Computed values

crystal & space group & case & method & remark & result \\
\hline
perovskite LaScO3 & - & (001) film at -3% biaxial strain, space group P21/m & HSE06 on r2SCAN+rVV10 geometries & not checked against measurements & calculated energy gap 5.84 eV \\
MoSe$_2$ (5 ML, layer sequence AbA CaC AbA CaC AbA) & - & site letters run upward through the stack, cations lowercase and anions uppercase & optB86b-vdW & not checked against measurements & interplanar spacing across the van der Waals gap between layers 1 and 2 from the bottom 3.169 Å; interplanar spacing across the van der Waals gap between layers 2 and 3 from the bottom 3.169 Å; interplanar spacing across the van der Waals gap between layers 3 and 4 from the bottom 3.169 Å; interplanar spacing across the van der Waals gap between layers 4 and 5 from the bottom 3.169 Å \\
wurtzite GaN & P63mc & Mg on Ga's site, charge 0, spin 1/2, about C1 symmetry, nucleus: N with 3 Ga at 1.90 to 1.91 Å and 1 Mg at 2.05 Å, with the most spin, mean of 2 alike & PBEsol on HSE06 geometries & may not be the lowest state of this charge; the cell is far too small for this state; not a gapped ground state in this method & a$_{iso}$(¹⁴N) 0.73 MHz; nitrogen-14 anisotropic hyperfine parameter (A∥ − a)/2 1.49 MHz; e²Qq/h (¹⁴N) -1.69 MHz; Voronoi atomic spin population ρ 0.037 electrons \\
SiO2 on the polar faces of GaN & - & Ga atom (bonded to 3 O at 1.78 to 1.92 Å and 1 N at 1.97 Å; 2.5 Å from the defect's centre; 1.2 Å into the amorphous SiO2 from the interface at the N face (000-1) of GaN) at interstitial H (charge +1; 3.6 Å into the amorphous SiO2 from the interface at the N face (000-1) of GaN) in a stack & HSE06 ΔSCF & atoms' shifts narrowly missed their lab check; one small model of the interface; includes this model's interface dipole & shift in the gallium 2p core-electron binding energy from its mean inside the pristine GaN 1.10 eV \\
H_i in low-density a-InGaZnO$_4$ (ρ = 5.24 g/cm³) & - & structure 6, 168 atoms per cell & HISS & a learned potential made the glass; not checked against measurements; corrected for the glass's own relaxation & energy below the CB edge at which the formation energies of the most stable +1 site and the most stable -1 site cross (hydride only for charge -1) -0.22 eV; E$_c$ − E(+1/-1), lowest-energy site for each charge state -0.05 eV \\
CHCHC(CHC)CHC + O → CCHC(CHC)CHC + OH reaction with all species adsorbed on Co(0001) & - & - & optB88-vdW//rev-vdW-DF2 & not checked against measurements & energy of reaction with all species adsorbed separately 0.34 eV \\
gaseous GeCl3(NHtBu) & - & name: (tert-butylamino)trichlorogermane & binary-encounter-Bethe (BEB) theory on Hartree-Fock orbitals with an ωB97M-V threshold & not checked against measurements & ionization rate constant K$_{iz}$ for Maxwellian electrons at T$_e$ = 2 eV 3.3e-16 m³/s; ionization rate constant K$_{iz}$ for Maxwellian electrons at T$_e$ = 3 eV 3.3e-15 m³/s; ionization rate constant K$_{iz}$ for Maxwellian electrons at T$_e$ = 5 eV 2.6e-14 m³/s; ionization rate constant K$_{iz}$ for Maxwellian electrons at T$_e$ = 10 eV 1.5e-13 m³/s \\
Cu & Fm-3m & cleavage along a (111) plane decorated with N interstitials, N areal density 4.52 nm⁻², i.e. 1 per 4 in-plane primitive cells, uncharged cell, interlayer spacing 2.06 Å at the cut & DFT (r2SCAN) & - & cleavage stress σ at an opening of 2.2 Å (unrelaxed) 3.04 GPa \\
amorphous SiO$_2$ surface with an OH density of 4.1 nm⁻² & - & reaction O-H* + Mo(NtBu)2(NMe2)2 → O-Mo(NtBu)2(NMe2)* + HNMe2 (Mo(NtBu)2(NMe2)2 = bis(tert-butylimido)bis(dimethylamido)molybdenum), 1.45 nm² periodic slab model & r2SCAN+rVV10 & not checked against measurements; one patch of a glass that a learned potential made; the slab has a lower form & reaction energy to the adsorbed products, relative to the separated reactants -2.24 eV; reaction energy to the fully separated products, referenced to the separated reactants -1.48 eV; reaction energy for desorption of the gaseous product 0.76 eV \\
HfH$_2$Cl⁺ formation from gas-phase HfH$_2$Cl$_2$ (e⁻ + HfH$_2$Cl$_2$ → HfH$_2$Cl⁺ + Cl + 2e⁻) & - & - & PBE0-D3(BJ)//ωB97X-D3(BJ) & not checked against measurements & reaction threshold energy from thermochemistry at 0 K 12.87 eV \\
gas-phase dissociation WOCl4(SMe2)⁻ → WCl4(SMe2)⁻ + O & - & - & ωB97M-V//ωB97X-D3(BJ) & not checked against measurements; far from the other functionals & ΔE$_{diss}$(0 K) 6.84 eV \\
gas-phase reaction Ru(cyclo[CHCHCHCHN])(EtCp) + SiH(NH2)3 → RuH(cyclo[CHCHCHCHN]) + Si(NH2)3(cyclo[C(CH2CH3)CHCHCHCH]) & - & second reactant: a molecular model of a hydride on nitride; surface modeled: silicon nitride & ωB97X-D3(BJ) & - & new Ru–H bond length in the first product 1.63 Å; Ru–H Mayer bond order in the first product (new bond) 0.92; Hirshfeld charge of Ru in the first product 0.33 e; r(Si–C) for the bond formed in the second product 1.92 Å; BO_Mayer(Si–C) of the new bond in product 2 0.85; Hirshfeld charge on Si in the second product 0.45 e \\